Calculated properties

Task: estimate the r2SCAN with independent particles and HSE06's gap result for ordered GeI₀.₅Cl₁.₅ (Pm, #6) (gap: HSE06, wavelength: 589, thickness: 500).
Answer: spread of the onset of absorption between polarisations 1.30 eV, limiting solar efficiency of a film 500 nm thick 25.4 % and electronic permittivity by independent particles 4.33

Task: estimate the r2SCAN with independent particles and G0W0's gap result for Ca₃AsCl₃ (Pm3̄m, #221) (gap: G0W0, wavelength: 589, thickness: 500).
Answer: spread of the onset of absorption between polarisations 0.00 eV, absorption coefficient at 589 nm 0.00 per μm, electronic permittivity by independent particles 3.64 and Abbe number 20.1

Q: What does r2SCAN+rVV10 with independent particles and HSE06's gap give for Rb₂GeI₂Br₂ (Fmm2, #42) (gap: HSE06, wavelength: 589, thickness: 500)?
A: The spread of the onset of absorption between polarisations is 1.32 eV, the absorption coefficient at 589 nm is 8.85 per μm, the limiting solar efficiency of a film 500 nm thick is 28.1 % and the electronic permittivity by independent particles is 4.89.

Q: What does r2SCAN with independent particles and G0W0's gap give for AgMgF₅ (C2/c, #15) (gap: G0W0, wavelength: 589, thickness: 500)?
A: The spread of the onset of absorption between polarisations is 0.13 eV, the absorption coefficient at 589 nm is 0.00 per μm, the electronic permittivity by independent particles is 2.65 and the Abbe number is 24.8.

Experiment gives Al2O3 (sapphire, R-3c) a size of the birefringence of 0.0079 (single crystal, at 900 nm).
Task: estimate the an independent-particle absorption spectrum (r2SCAN, shifted to HSE06's gap) result for CaIrO3-type Al2O3 (Cmcm).
Answer: spread of the onset of absorption between polarisations 1.33 eV, absorption coefficient at 589 nm 0.00 per μm, birefringence at 589 nm 0.026 and theoretical height of the onset of absorption above the band gap 0.06 eV

Q: What does r2SCAN+rVV10 with independent particles and HSE06's gap give for Li2GeTe2 (Pmn21) (gap: HSE06, wavelength: 1550, thickness: 500)?
A: The spread of the onset of absorption between polarisations is 0.33 eV, the absorption coefficient at 1550 nm is 0.00 per μm, the limiting solar efficiency of a film 500 nm thick is 31.1 % and the electronic permittivity by independent particles is 15.14.

Task: estimate the r2SCAN+rVV10 with independent particles and HSE06's gap result for Ge₂P₂Se₆ (Pc, #7) (gap: HSE06, wavelength: 589, thickness: 500).
Answer: spread of the onset of absorption between polarisations 0.12 eV, absorption coefficient at 589 nm 0.00 per μm, limiting solar efficiency of a film 500 nm thick 13.7 % and electronic permittivity by independent particles 8.56

Task: estimate the r2SCAN with independent particles and HSE06's gap result for KNbO₂ (P6̄m2, #187).
Answer: spread of the onset of absorption between polarisations 0.92 eV

Task: estimate the r2SCAN+rVV10 with independent particles and G0W0's gap result for HfGeSb₂Te₆ (Cm, #8) (gap: G0W0, wavelength: 1064, thickness: 500).
Answer: spread of the onset of absorption between polarisations 0.38 eV, limiting solar efficiency of a film 500 nm thick 21.2 % and electronic permittivity by independent particles 16.24

Task: estimate the r2SCAN with independent particles and HSE06's gap result for LiRaF3 (Pm-3m) (gap: HSE06, wavelength: 193, thickness: 500).
Answer: spread of the onset of absorption between polarisations 0.00 eV, absorption coefficient at 193 nm 0.00 per μm, electronic permittivity by independent particles 2.50 and Abbe number 100.4

Q: What does r2SCAN+rVV10 with independent particles and r2SCAN+rVV10's gap give for Ba₂NF (R3̄m, #166) (gap: own, wavelength: 589, thickness: 500)?
A: The spread of the onset of absorption between polarisations is 0.20 eV, the absorption coefficient at 589 nm is 6.65 per μm, the limiting solar efficiency of a film 500 nm thick is 26.8 % and the electronic permittivity by independent particles is 5.40.

Q: What does r2SCAN with independent particles and HSE06's gap give for Cs₃Na₂LiSb₂ (P6₃/mmc, #194) (gap: HSE06, wavelength: 589, thickness: 50)?
A: The spread of the onset of absorption between polarisations is 0.22 eV, the absorption coefficient at 589 nm is 11.39 per μm, the limiting solar efficiency of a film 50 nm thick is 12.6 % and the electronic permittivity by independent particles is 6.34.

Task: estimate the r2SCAN with independent particles and r2SCAN's gap result for tetraphosphorus nonaoxide (Pm, #6) (gap: own, wavelength: 589, thickness: 500).
Answer: spread of the onset of absorption between polarisations 1.57 eV, absorption coefficient at 589 nm 0.00 per μm, limiting solar efficiency of a film 500 nm thick 0.0 %, electronic permittivity by independent particles 2.99 and Abbe number 29.8

Q: What does r2SCAN with independent particles and HSE06's gap give for GaSn₂Br₅ (P1̄, #2) (gap: HSE06, wavelength: 589, thickness: 500)?
A: The spread of the onset of absorption between polarisations is 0.14 eV, the absorption coefficient at 589 nm is 0.00 per μm, the electronic permittivity by independent particles is 5.28 and the Abbe number is 11.0.

Q: What does r2SCAN+rVV10 with independent particles and G0W0's gap give for Cs2Sn2O3 (I4/mmm) (gap: G0W0, wavelength: 589, thickness: 500)?
A: The spread of the onset of absorption between polarisations is 0.18 eV, the absorption coefficient at 589 nm is 0.00 per μm, the limiting solar efficiency of a film 500 nm thick is 2.0 %, the electronic permittivity by independent particles is 3.88 and the Abbe number is 14.1.

Q: What does r2SCAN+rVV10 with independent particles and HSE06's gap give for ZrSnS4 (P-3m1) (gap: HSE06, wavelength: 589, thickness: 500)?
A: The spread of the onset of absorption between polarisations is 0.02 eV, the absorption coefficient at 589 nm is 0.00 per μm, the limiting solar efficiency of a film 500 nm thick is 8.3 % and the electronic permittivity by independent particles is 7.62.

Task: estimate the r2SCAN with independent particles and HSE06's gap result for K₆BaS₄ (P4₂/nmc, #137) (gap: HSE06, wavelength: 589, thickness: 500).
Answer: spread of the onset of absorption between polarisations 0.00 eV, absorption coefficient at 589 nm 0.00 per μm, limiting solar efficiency of a film 500 nm thick 1.0 %, electronic permittivity by independent particles 3.13 and Abbe number 14.5

Task: estimate the r2SCAN with independent particles and G0W0's gap result for KMoAsO₆ (P312, #149) (gap: G0W0, wavelength: 589, thickness: 500).
Answer: spread of the onset of absorption between polarisations 0.36 eV, absorption coefficient at 589 nm 0.00 per μm, electronic permittivity by independent particles 3.88 and Abbe number 20.3

Task: estimate the r2SCAN with independent particles and HSE06's gap result for Rb2ZnO2 (Cmcm) (gap: HSE06, wavelength: 589, thickness: 500).
Answer: spread of the onset of absorption between polarisations 1.13 eV, absorption coefficient at 589 nm 0.00 per μm, limiting solar efficiency of a film 500 nm thick 14.1 % and electronic permittivity by independent particles 3.11